DFT results

Task: estimate the r2SCAN result for In10N2As3PSb4 (space group Pm) (remark: doubtful: it includes the strain energy of another functional's geometry).
Answer: enthalpy of mixing ΔH_mix from the R3m end members In5NP2Sb2 and In5NAs2Sb2 0.125 meV/atom